DFT results

DFT (PBE) gives Tl2SnCl6 (Fm-3m) (remark: without LO-TO splitting) a highest Γ-point phonon frequency of 289 1/cm.
GFN1-xTB (tight binding) gives In2PAs (P-4m2) (+1% (100) biaxial strain) (remark: without LO-TO splitting) a highest Γ-point phonon frequency of 322 1/cm.
DFT (PBEsol) predicts that Pb2ZrTiO6 (P4mm) (remark: doubtful) has an average electron effective mass of 0.82 m_e.
vdW-DF-C09 gives MgCd3S4 (Pm) (remark: doubtful: it includes the strain energy of another functional's geometry) an E_f of -0.99 eV/atom.
DFT (PBE) gives zinc-blende InSb (F-43m) a Vickers hardness (empirical model) of 2.882 GPa, a polycrystalline longitudinal elastic wave velocity vl of 3.399 km s⁻¹, a shear sound speed (polycrystalline) of 1.884 km s⁻¹ and a θD^el of 188.3 K. In the lab, InSb (F-43m) shows a microindentation hardness of 217 kgf/mm² (zincblende, polycrystal), a longitudinal speed of sound of 3.66 km/s (298 K), a transverse speed of sound of 1.91 km/s (293 K) and a Debye temperature of 202 K.
DFT (r2SCAN) predicts that Ti2HfMoSi4 (Pmm2) has a unit-cell parameter a of 3.562 Å, a b-axis length of 7.403 Å, a lattice constant c of 4.697 Å, a calculated density of 6.469 g/cm³ and a mean nearest-neighbor separation of 2.566 Å.
DFT-LDA predicts that Ga2CO (P3m1) has a N(E) within ~0.2 eV of EF of 0.131 states/eV per atom.
TPSS predicts that Pb2TiTaO6 (P4/mmm) (-1% uniaxial strain parallel to [100]) (remark: doubtful) has a magnetic moment of 0.07 Bohr magnetons per atom.
DFT (r2SCAN) predicts that Ba3Au2O6 (I4/mmm) has a N(E) within ~0.4 eV of EF of 0.406 states/eV per atom.
PET-OMat-S (machine-learned potential) gives La2Ag17 (R-3m) a bulk modulus of 75 GPa.
PBE0@PBE gives HfSn2SiO8 (Pm) a calculated bandgap of 4.50 eV.
PBEsol+D3(BJ) predicts that KCd4P3 (R-3m) (-3% (0001) biaxial strain) has an elastic strain energy of 17.75 meV/atom and an average in-plane normal stress (+ tensile, − compressive) of -4.459 GPa.
PET-MAD-S 1.6 (machine-learned potential) gives Zn6S3Se2Te (P3m1) a minimum optical phonon frequency ω_min at the Γ point (imaginary modes negative) of 33.17 1/cm.
DFT (PBEsol) predicts that LaScTa2O8 (P2) (at the lattice parameters of YScTa2O8) has an average electron effective mass of 2.83 m_e.
MACE-MPA-0 (machine-learned potential) gives InSe (Pnnm) (at the lattice parameters of InS) a GH of 14.82 GPa, a Hill Young's modulus EH of 40.36 GPa, a Poisson's ratio νH in the Hill approximation of 0.362, a polycrystalline longitudinal elastic wave velocity vl of 3.256 km s⁻¹, a shear sound speed (polycrystalline) of 1.515 km s⁻¹ and a θD^el of 173.9 K. Measurements on unstrained InSe (hexagonal) find a Debye temperature of 190 K.
DFT (PBE) predicts that HfTiO4 (P-4m2) has a V/N of 10.8 Å³/atom.